DFT results

With GGA-PBEsol, we obtain for the band of the Si-O stretch of OH bonded to Si (the lower in wavenumber of 2 such; one mode per cell) at the reacting site before the step O-Hf(C5H5)(NMe2)2* → O-HfH(C5H5)(NMe2)* + MeN=CH2 (earlier: HfCp(NMe2)3 binds at O-H and loses NMe2 as HNMe2) on hydroxylated α-cristobalite SiO2(101) (single silanols, 4.9 OH/nm²) (cell area 1.6 nm²) a mean length of the stretching bonds of 1.642 Å.